Calculated properties

A Co atom (bonded to 5 C and Co; one of 2 alike) of intact adsorbed dicobalt hexacarbonyl tert-butylacetylene on bare m-ZrO2(-111) surface (0.75 nm⁻² coverage) was studied in PBEsol ΔSCF on r²SCAN+rVV10 geometries (remark: its lab check passed, but had no case like this; its calibration, in a metal, may not carry over; at best metastable, as a reacted form is lower; less sure for a transition metal in a compound), where its binding energy Eb of the cobalt 2p3/2 level with respect to the vacuum level of the surface without adsorbates (calibrated to one measured line) equals 785.36 eV.